First-principles data

Q: What does PBEsol give for Ca3MgC6 (Pm)?
A: The hole effective mass m$_h$* harmonically averaged over directions is 1.195 m_e, the G$_{VRH}$ is 18.80 GPa, the VRH Young's modulus is 51.78 GPa, the maximum phonon frequency at Γ (simulation cell) is 1734 cm^-1, the isotropic Poisson ratio (VRH) is 0.377 and the polycrystalline longitudinal sound velocity is 6.399 km/s.

Q: What does PBEsol give for TaPtGa (F$\bar{4}$3m)?
A: The bulk modulus B$_0$ is 195 GPa.

Q: What does r²SCAN give for ZnHg3Te4 (R3m)?
A: The unit-cell parameter a is 4.565 Å, the unit cell dimension c is 44.85 Å, the ρ is 7.247 g cm⁻³ and the nearest-neighbor distance averaged over all atoms is 2.770 Å.

Task: estimate the PBEsol result for LiRb2TeF (P4/mmm) (remark: without LO-TO splitting).
Answer: highest Γ-point phonon frequency 225 cm^-1